Calculations on an In vacancy near the interface of Al2O3 on In-terminated InP(001) (6.5 Å into the InP from interface 1, the upper cation-terminated (001) face of InP against Al2O3, at a site bonded to 4 P) with TASK (remark: one site in one model; shallow levels aren't counted; the defect moves or rebonds away from this site) yield a stable charge with the Fermi level at the VBM of InP of 1 e and a stable charge with the Fermi level at the CBM of InP of -3 e.